β-lithium orthotantalate, Ti on the Ta site, in the growth that favours it most by r2SCAN with HSE06 band edges (remark: further charges may be stable) => formation energy with Fermi level in mid gap -0.41 eV
tetragonal hafnium oxide, Eu on the Hf site, in the growth that favours it most by r2SCAN with HSE06 band edges (remark: further charges may be stable) => formation energy with Fermi level in mid gap -0.22 eV
hexagonal molybdenum ditelluride (P6̄m2), Nb on the Mo site, site 2h at 1/3 2/3 0.32, in the growth that favours it most by r2SCAN+rVV10 with HSE06 band edges => formation energy with Fermi level in mid gap -0.03 eV
double perovskite Ca₂ScSbO₆, Sb vacancy defect, in the growth that favours it most by r2SCAN with HSE06 band edges (remark: further charges may be stable) => formation energy with Fermi level in mid gap 5.29 eV
monoclinic LaBi₃Te₆ (P2₁/m), F on the Te site, site 2e at 0.97 0.25 0.11, in the growth that favours it most by r2SCAN+rVV10 with HSE06 band edges => formation energy with Fermi level in mid gap 1.07 eV
rhombohedral bismuth selenide (R3̄m), Pb on the Bi site, in the growth that favours it most by r2SCAN+rVV10 with HSE06 band edges => formation energy with Fermi level in mid gap 0.20 eV
C22H8F8 (P-1), C vacancy, site 2i at 0.37 0.57 0.68, in the growth that favours it most by r2SCAN+rVV10 with HSE06 band edges => formation energy with Fermi level in mid gap 0.88 eV
monoclinic Ti₂RhIrAs₂ (Pm), Te on the As site, site 1a at 0.37 0 0.12, in the growth that favours it most by r2SCAN with HSE06 band edges (remark: further charges may be stable) => formation energy with Fermi level in mid gap 0.56 eV